GGA-PBEsol gives the barium lead tin oxide Ba2PbSnO6 in P4/mmm, No. 123 (-1% uniaxial strain parallel to [110]) (remark: doubtful: the average over energy may be far from the value at the Fermi level itself, and can even change the other way) an electronic density of states near the Fermi level (within about 0.2 eV) of 0.206 states/eV per atom.
r²SCAN gives the zirconium niobium nitride Zr4NbN5 in R-3m, No. 166 an electronic density of states near the Fermi level (within about 0.2 eV) of 0.357 states/eV per atom.
optB88-vdW gives the yttrium scandium nitride YSc2N3 in P-3m1, No. 164 an electronic density of states near the Fermi level (within about 0.2 eV) of 0.018 states/eV per atom.
GGA-PBE predicts that TaWS2Se2 in P-6m2 (+1.6% uniaxial strain along [11-20], other dimensions held) has an electronic density of states near the Fermi level (within about 0.2 eV) of 0.429 states/eV per atom.
r²SCAN predicts that CaCu5-type NdPt5 (remark: doubtful: the cell isn't fully relaxed) has an electronic density of states near the Fermi level (within about 0.2 eV) of 1.382 states/eV per atom, a spin polarization near the Fermi level of 52.86 % and a maximum local spin moment of 2.947 Bohr magnetons.
LDA predicts that the chromium cobalt chloride CrCoCl4 in Cmmm, No. 65 (P = 2 GPa) has an electronic density of states near the Fermi level (within about 0.2 eV) of 0.690 states/eV per atom, a spin polarization near the Fermi level of 99.99 % and a maximum local spin moment of 3.005 Bohr magnetons.
LDA predicts that IrCu in P-6m2 (-2.25% uniaxial strain along [1-100]) has an electronic density of states near the Fermi level (within about 0.2 eV) of 1.162 states/eV per atom and an average Fermi velocity of 3.129 10⁵ m/s.
r2SCAN+rVV10 predicts that 1T-VS2 (using the CrS2 cell parameters) (remark: doubtful) has an electronic density of states near the Fermi level (within about 0.2 eV) of 0.397 states/eV per atom and a spin polarization near the Fermi level of 88.51 %.
GGA-PBEsol predicts that Ti2SiTe6 in C2/m has an electronic density of states near the Fermi level (within about 0.2 eV) of 0.458 states/eV per atom.
GGA-PBEsol gives Nb2SC MAX phase in P63/mmc an electronic density of states near the Fermi level (within about 0.2 eV) of 0.413 states/eV per atom.
vdW-DF-cx predicts that the titanium molybdenum nitride TiMoN2 in Pmm2, No. 25 has an electronic density of states near the Fermi level (within about 0.2 eV) of 0.077 states/eV per atom.
LDA gives an ultrathin sheet of hafnium tin selenide HfSnSe4 (using the HfSnS4 cell parameters) an electronic density of states near the Fermi level (within about 0.2 eV) of 0.204 states/eV per atom.
GGA-PBEsol gives the Al-Ru compound Al2Ru in Fm-3m, No. 225 an electronic density of states near the Fermi level (within about 0.2 eV) of 0.417 states/eV per atom, an average Fermi velocity of 7.586 10⁵ m/s, an isotropic shear modulus μ (Hill approximation) of 43.16 GPa, a Young's modulus E in the Hill approximation of 117.0 GPa, an elastic tensor component C11 of 193.6 GPa and an elastic tensor component C12 of 105.8 GPa.
GGA-PBEsol gives the tin lead silicide Sn2Pb3Si3 in Pm, No. 6 an electronic density of states near the Fermi level (within about 0.2 eV) of 0.304 states/eV per atom.
GGA-PBEsol gives Nb2AlC MAX phase in P6_3/mmc, No. 194 an electronic density of states near the Fermi level (within about 0.2 eV) of 0.409 states/eV per atom.
r²SCAN gives the Fe-Mn-Ni compound FeMn2Ni in P4/mmm, No. 123 an electronic density of states near the Fermi level (within about 0.2 eV) of 1.260 states/eV per atom and an average Fermi velocity of 2.828 10⁵ m/s.
PBE+U gives the vanadium chloride V2Cl in C222, No. 21 an electronic density of states near the Fermi level (within about 0.2 eV) of 0.843 states/eV per atom and an average Fermi velocity of 2.545 10⁵ m/s.
r²SCAN gives the titanium nitride TiN (-1.5% uniaxial strain parallel to [001]) an electronic density of states near the Fermi level (within about 0.2 eV) of 0.406 states/eV per atom, an average Fermi velocity of 7.312 10⁵ m/s, a ΔE vs. the undeformed cell of 3.768 meV per atom and a longitudinal stress in uniaxial tension (+) or compression (−) of -8.858 GPa.
GGA-PBEsol gives the Pt-Cu-Al compound PtCuAl2 in P2/m, No. 10 (under biaxial strain of -1.5% in the (001) plane) an electronic density of states near the Fermi level (within about 0.2 eV) of 0.327 states/eV per atom, an average Fermi velocity of 7.310 10⁵ m/s, a ΔE vs. the undeformed cell of 6.019 meV per atom and an average in-plane stress (tensile positive) of -4.474 GPa.
PBEsol+SOC gives the zirconium molybdenum silicide Zr3Mo3Si2 in R32, No. 155 (under biaxial strain of +2% in the (0001) plane) an electronic density of states near the Fermi level (within about 0.2 eV) of 1.019 states/eV per atom.
GGA-PBE gives GeHfCSn in P3m1 an electronic density of states near the Fermi level (within about 0.2 eV) of 0.498 states/eV per atom.
rVV10 predicts that CoPbH3 in Cmcm (+2.4% biaxial strain in the (010) plane, other dimensions held) has an electronic density of states near the Fermi level (within about 0.2 eV) of 0.493 states/eV per atom, a ΔE vs. the undeformed cell of 5.985 meV per atom and an average in-plane stress (tensile positive) of 3.186 GPa.
WC gives ordered Ta0.5Nb0.5C in R-3m, No. 166 an electronic density of states near the Fermi level (within about 0.2 eV) of 0.337 states/eV per atom and an average Fermi velocity of 7.658 10⁵ m/s.
PBE+rVV10L predicts that the niobium tin selenide NbSnSe4 in P2/m, No. 10 (using the NbSnS4 cell parameters) has an electronic density of states near the Fermi level (within about 0.2 eV) of 0.404 states/eV per atom.